Calculated properties

SmAsTe (Pnma), (101) face
functional: r²SCAN+rVV10
remark: 4f levels left out
ionisation energy: 4.26 eV

NaYSe2 (R-3m), temperature: 300, mass of: Y, mass: 150.4
functional: Boltzmann equation in r²SCAN, with Y's mass set to 150.4
relative coherence contribution to the lattice thermal conductivity at 300 K (BTE, r2SCAN, one element's mass changed): 3.00 %
four-phonon contribution to the total scattering rate of heat-carrying phonons at 300 K with one element's mass modified (BTE, r2SCAN): 13.0 %
κ-weighted median phonon MFP at 300 K with mass substitution on one element (Boltzmann transport, r2SCAN meta-GGA): 18.2 nm
lattice thermal conductivity along the a axis at 300 K from the Boltzmann transport equation in r2SCAN with the atomic mass of one element changed: 4.65 W m⁻¹ K⁻¹
b-direction κ$_{ph}$ at 300 K from the Peierls–Boltzmann equation at the r²SCAN level, with one element assigned a different atomic mass: 4.65 W m⁻¹ K⁻¹
phonon thermal conductivity in the c direction at 300 K from the BTE with r2SCAN force constants and one element assigned a different mass: 1.41 W m⁻¹ K⁻¹

TiSeCl (Pnma)
functional: r²SCAN+D4
bulk modulus B$_0$: 29 GPa

V$_3$MoO$_6$ (R3)
functional: r²SCAN+U
calculated Kane energy at the minimum direct band gap: 0.00 eV
calculated blueshift of the optical absorption onset from the electronic band gap: 0.41 eV
589 nm birefringence: 0.178
refractive index at 589 nm: 2.65

ordered Mg$_{0.25}$Zn$_{0.75}$Se (I$\bar{4}$2m)
functional: HSE06
calculated smallest valence-to-conduction band separation at the same k-point: 2.62 eV
density ρ: 4.65 g/cm^3
energy above the convex hull of competing phases: 10 meV atom⁻¹

Li$_2$Ga$_2$GeS$_6$ (Fdd2)
functional: r2SCAN
r2SCAN high-frequency relative permittivity: 4.73

BaAu$_9$Zn$_3$ (C2/m)
functional: r2SCAN
density ρ: 14.42 g/cm^3
energy above the convex hull of competing phases: 33 meV atom⁻¹
cohesive energy E$_c$: 3.16 eV/atom
DOS at E$_F$: 0.28 per eV per atom

ordered Hg$_{0.2}$Cd$_{0.8}$S (I$\bar{4}$m2)
functional: HSE06
calculated bandgap: 1.68 eV

Ca2SnS4 (Pnma)
functional: HSE06
calculated bandgap: 3.52 eV
experimental value: Ca2SnS4 (orthorhombic): band gap = 2.32 eV

ordered CuIn$_{0.5}$Al$_{0.5}$S$_2$ (I$\bar{4}$)
functional: an optimally tuned hybrid (PBE-based)
tuned short-range exact-exchange admixture: 25.2 %
Wannier spread Ω of the orbital used for tuning: 3.57 Å²

ordered Mg$_{0.5}$Hg$_{0.5}$Te (P$\bar{4}$m2)
functional: r²SCAN+rVV10
mean sound velocity (Debye average): 1.66 km s⁻¹
highest acoustic velocity v$_{max}$ over all propagation directions: 3.35 km s⁻¹
minimum acoustic velocity v$_{min}$ over all propagation directions: 1.13 km s⁻¹
Z$_{ac}$ (polycrystalline): 18.4 MRayl
minimum lattice thermal conductivity at 300 K (Cahill model): 0.32 W m⁻¹ K⁻¹

Cu$_6$MoO$_8$ (R$\bar{3}$)
functional: r²SCAN+U
Λ$_{50}$ (r2SCAN+U phonon BTE, 300 K): 140.7 nm
four-phonon contribution to the total scattering rate of heat-carrying phonons at 300 K (BTE, r2SCAN+U): 4.1 %
enhancement of lattice thermal conductivity by isotopic purification at 300 K (r2SCAN+U): 1.72 %

Ba$_2$TmNbO$_6$ (Fm$\bar{3}$m)
functional: r2SCAN
atomic volume: 14.8 Å^3/atom

Cd$_3$BeSe$_4$ (I$\bar{4}$2m), carriers: holes
functional: PBEsol, with the gap widened to HSE06's
electronic dielectric constant with a scissor shift to the HSE06 band gap: 6.2
total (electronic + ionic) dielectric constant with the gap shifted to that of HSE06: 9.9

ordered Mg$_{0.5}$Hg$_{0.25}$Zn$_{0.25}$Se (I$\bar{4}$2m)
functional: DD-RSH-CAM with spin-orbit coupling
calculated E$_g$^dir − E$_g$ (DD-RSH-CAM): 0.00 eV

MgSO4 (Cmcm)
functional: the Bethe-Salpeter equation (on r²SCAN's bands)
S$_1$ exciton binding energy (BSE): 1.169 eV
energy of the lowest singlet exciton relative to the lowest triplet: 505.9 meV
offset above S$_1$ of the lowest singlet exciton that is not optically dark: 685 meV